First-principles data

We ran mBEEF on the (11-20) GeSi3C surface (#166) (thickness t = 7.2 Å) and found that its calculated bandgap energy is 0.0 eV.
We ran hybrid DFT (HSE06) on the (10-10) La3IrNi2Sn3 surface (#189) (thickness t = 6.4 Å) and found that its WF is 2.6 eV.
We ran r2SCAN+SOC on the (101) surface of YHfCu4 (P4/mmm) (9.3 Å film) (remark: doubtful: it includes the strain energy of another functional's geometry) and found that its specific surface energy is 1.9 J m⁻².
We ran MACE-MPA-0 (machine-learned potential) on Sc2CuC2 (C2/m) and found that its mean atomic volume is 13 Å3/atom.
When a neutral Hf vacancy (15-fold site) in Hf3InN (Cmcm) (30-atom cell) is calculated with hybrid DFT (HSE06), the density of states N(E) averaged over approximately E_F ± 0.4 eV is 0.411 states/eV per atom.
When the (100) V7Pt surface (#139) (thickness t = 6.3 Å) is calculated with DFT (PBEsol), the specific surface energy is 3.0 J m⁻².
We ran optB88-vdW on the (100) Mg5In2Ga surface (#139) (thickness t = 8.9 Å) and found that its WF is 3.6 eV.
When the (10-10) U4ReOsAl6 surface (#164) (thickness t = 4.5 Å) is calculated with DFT (PBEsol), the WF is 3.7 eV.
When a chlorine-on-sulfur substitution (site 2 of 4) in VSn2NbS8 (#10) (1/16 substitution) is calculated with PBEsol+DMFT, the largest long-lived d-shell local moment in the paramagnetic state is 2.105 Bohr magnetons and the max. instantaneous d moment is 2.484 Bohr magnetons.
When a chromium-on-cobalt substitution in L12 CoPt3 (1/8 substitution) is calculated with WC, the density of states N(E) averaged over approximately E_F ± 0.4 eV is 1.340 states/eV per atom, the DOS spin polarization near E_F is -34.96 % and the largest on-site spin moment is 2.404 Bohr magnetons.
When a manganese-on-vanadium substitution in shcherbinaite (V2O5) (12.5% Mn-doped) is calculated with r2SCAN+rVV10, the net magnetic moment of the simulation cell (spin only) is 2 Bohr magnetons and the largest on-site spin moment is 1.655 Bohr magnetons.
When a platinum-on-silicon substitution in ThSi2-type YSi2 (1/20 substitution) is calculated with DFT (r2SCAN), the length of lattice vector a is 4.078 Å, the lattice constant c is 13.86 Å, the average nearest-neighbor distance at the 3-coordinate dopant site is 2.306 Å and the ΔV/V (per-atom volumes) is 0.232 %.
When the (11-20) V4W surface (#166) (thickness t = 8.5 Å) is calculated with DFT (r2SCAN), the mean NN distance is 2.502 Å, the slab thickness between the outermost nuclei is 6.255 Å and the minimum distance between any two atoms is 2.475 Å.
We ran hybrid DFT (HSE06) on a platinum-on-nickel substitution in Nb6NiAu (#200) (1/4 substitution) and found that its substitution energy E_sub is -2.1 eV.
When the (11-20) SnGe4S2Te3 surface (#160) (thickness t = 4.1 Å) is calculated with PET-OMAD-S (machine-learned potential), the specific surface energy is 0.2 J m⁻².
When the (10-10) Sc3FeIn3Ge2 surface (#189) (thickness t = 6.1 Å) is calculated with r2SCAN+SOC, the total magnetic moment per atom is 0.2 μB per atom.
When a neutral missing germanium atom (site 6 of 10) in Ge10Si5C (#6) (supercell of 64 atoms) is calculated with DFT (r2SCAN), the average outward displacement of the defect's nearest neighbors is -0.357 Å and the max. displacement of host atoms is 0.502 Å.
When Ti3TaNb2Ru6 (P-3m1) is calculated with DFT (PBEsol), the mean atomic volume is 15 Å3/atom.
We ran hybrid DFT (HSE06) on Cs2RbKCd4P4 (C2/m) and found that its formation energy referenced to the P-3m1 phases of CsKCd2P2 and CsRbCd2P2 is 1.883 meV per atom.
When a sheet of HfS2 (R-3m) (2 layers) is calculated with r2SCAN+D3(BJ), the electron band mass is 0.44 m_0.
We ran vdW-DF2 on Y3Zn2Si4 (#12) and found that its density of states N(E) averaged over approximately E_F ± 0.2 eV is 0.324 states/eV per atom.
We ran r2SCAN+D3(BJ)+SOC on a bismuth-on-tin substitution in BeAg2SnS4 (#121) (1/4 substitution) (remark: doubtful: it includes the strain energy of another functional's geometry) and found that its substitution energy E_sub is 1.6 eV.
We ran BEEF-vdW on a magnesium-on-indium substitution in Sr2Au4InSn3 (#115) (1/4 substitution) (remark: doubtful: it includes the strain energy of another functional's geometry) and found that its substitution energy E_sub is -0.5 eV.
We ran hybrid DFT (HSE06) on InAl2P3 (#9) and found that its length of lattice vector a is 6.865 Å, its lattice constant b is 11.91 Å, its lattice constant c is 6.862 Å, its mass density is 3.285 g cm⁻³, its mean NN distance is 2.393 Å and its cell angle beta (conventional cell) is 109.3 deg.
When Re3PtFe4 (#42) is calculated with PET-OMat-S (machine-learned potential), the Hill shear modulus is 144.0 GPa, the Hill Young's modulus E_H is 365.2 GPa, the frequency of the highest optical mode at Γ in the computed cell is 289.7 1/cm, the formation energy referenced to the Pmma phases of ReFe and PtFe is 64.00 meV per atom, the Poisson's ratio (Voigt–Reuss–Hill average) is 0.268 and the longitudinal sound speed in the polycrystalline material is 5.328 km/s.
We ran DFT (PBEsol) on Ag substituting for W in hexagonal WO3 (P6/mmm) (16.7% Ag) (remark: doubtful: the moment doesn't fit the electron count, so bands are partly filled on this k-mesh) and found that its net magnetic moment of the simulation cell (spin only) is 0.682 Bohr magnetons and its largest on-site spin moment is 0.062 Bohr magnetons.
Measurements on bulk Ag2SnSe3 (phase not stated) find a band gap of 0.81 eV (293 K, photoelectric measurements). We ran hybrid DFT (HSE06) on the (010) Ag2SnSe3 surface (#43) (thickness t = 12.8 Å) and found that its calculated bandgap energy is 1.1 eV.
We ran GW (G0W0@PBEsol) on SnGe2Si3N8 (#9) and found that its calculated bandgap energy is 4.3 eV.
When a neutral missing nitrogen atom (site 2 of 2) in Sc5GaN6 (#12) (supercell of 36 atoms) is calculated with DFT (r2SCAN), the average outward displacement of the defect's nearest neighbors is 0.062 Å and the max. displacement of host atoms is 0.132 Å.
When the (100) Ruddlesden-Popper Ba2ZrO4 surface (thickness t = 8.3 Å) is calculated with r2SCAN+D3(BJ)-ATM, the ionization potential (IP) is 3.9 eV.
We ran DFT (r2SCAN) on NiPtAl (#62) and found that its isotropic aggregate V_S is 2.235 km/s and its θ_D from the mean sound velocity is 318.5 K.
When a neutral missing oxygen atom (6-fold site) in BaNi2Sn2O7 (#139) (supercell of 24 atoms) is calculated with HISS (remark: not the ground state), the net magnetic moment of the simulation cell (spin only) is 8 Bohr magnetons and the largest on-site spin moment is 1.780 Bohr magnetons.